compound, space group, case, method, remark, maximum zone-center phonon frequency (no LO-TO splitting) [cm-1]
In3GaAl2Sb6, Pmm2, -, SevenNet-0 (machine-learned potential), without LO-TO splitting, 280
Sc2Al3Ge, R-3m, -, DFT-PBEsol, without LO-TO splitting, 458
GeSi3O8, C2/m, -, DFT-PBEsol, without LO-TO splitting, 897
Mg2CuAlSe4, I-42m, -, PET-OMAD-S (machine-learned potential), without LO-TO splitting, 341
Ga3Al2N4P, Cm, +1% biaxial strain in the (010) plane, DFT-PBEsol, without LO-TO splitting, 661
GaSnSb, P-3m1, -, SevenNet-l3i5 (machine-learned potential), without LO-TO splitting, 188
Cd3Hg2S4Te, Imm2, ε_biax = -3% in the (100) plane, DFT-PBEsol, doubtful: it relaxed to a cell whose proportions differ from the given one's by over 8%; without LO-TO splitting, 286
ScInGaAl, Pmmm, -, DFT-PBEsol, without LO-TO splitting, 284
SiSH2, Cm, -, optB88-vdW, without LO-TO splitting, 4153
Sr3AsBr3, Pm-3m, -, r2SCAN+D3(BJ), without LO-TO splitting, 156
BaCaZnIn, F-43m, -, DFT-PBEsol, without LO-TO splitting, 135
CdHg3Te4, I-42m, -, CHGNet 0.3.0 (machine-learned potential), without LO-TO splitting, 116